Simulation summary

We ran PBE on CaCuF4 [I4/mcm] (on the lattice of CaFeF4) and found that its net magnetic moment is 0.2 μB per atom.